{"formula": "HfOs2Si", "sg": "Fm-3m, cubic", "case": "temperature: 900, bands: hse06, carriers: holes, doping: 19", "xc": "r2SCAN's bands fitted to HSE06's (with spin-orbit coupling)", "E_CBM − E_VBM of the bands used (HSE06+SOC) [eV]": 0.94}
{"formula": "InKS2", "sg": "R-3m, rhombohedral", "xc": "r2SCAN+rVV10", "pressure derivative of the average refractive index (dn/dP) [10⁻³ per GPa]": 1.47, "largest stress-optical coefficient [per TPa]": 8.42, "maximum acousto-optical figure of merit n⁶p²/(ρv³) for longitudinal sound waves [10⁻¹⁵ s³/kg]": 1.69, "maximum Brillouin figure of merit n⁷p²/(ρv) [10⁻⁹ m² s/kg]": 88.0}
{"formula": "Li5Sn2Bi", "sg": "P4/mmm", "xc": "r2SCAN+rVV10", "compression modulus [GPa]": 36}
{"formula": "AuCl", "sg": "F-43m, cubic", "xc": "r2SCAN+rVV10", "ρ [g/cc]": 7.50, "energy relative to the most stable decomposition products [meV per atom]": 432, "atomisation energy per atom [eV atom⁻¹]": 2.45, "density of states at the Fermi energy [per eV per atom]": 0.03, "observed": "AuCl (I41/amd): density = 7.6 g/cm³, cohesive energy = 526 kJ/mol, or 2.73 eV per atom (heats of formation)"}